{"formula": "3C-CSi", "sg": "F-43m", "case": "Rh(Si) defect, 3C polytype, charge 0, spin 1/2, about C3v symmetry, nucleus: C with 4 Si at 1.89 Å, 5.68 Å from the atom with the most spin", "xc": "PBEsol on HSE06 geometries", "isotropic ¹³C hyperfine coupling a [MHz]": 14.1, "axial ¹³C hyperfine coupling b (A∥ = a + 2b) [MHz]": 0.05, "net spin on the atom (in its Voronoi cell) [electrons]": 0.003}
{"formula": "C", "sg": "Fd-3m", "case": "Mo(C) defect, charge -1, spin 1/2, about D2d symmetry, nucleus: C with 4 C at 1.53 to 1.55 Å, 4.38 Å from the atom with the most spin, mean of 4 alike", "xc": "PBEsol on HSE06 geometries", "isotropic ¹³C hyperfine coupling a [MHz]": 3.74, "axial ¹³C hyperfine coupling b (A∥ = a + 2b) [MHz]": 0.26, "net spin on the atom (in its Voronoi cell) [electrons]": 0.001}